| compound | case | theory | shortest bond length Ti-N [Å] | longest bond length Ti-N [Å] | bond length Ti-H [Å] |
|---|---|---|---|---|---|
| clean TiN(100) | surface Ti atom (bonded to 5 N and H; 0.1 Å below the adsorbate-free surface's top heavy atom) beside intact adsorbed Ta(NMe2)5, θ = 0.86 nm⁻² | r2SCAN+rVV10 | 2.02 | 2.20 | 2.15 |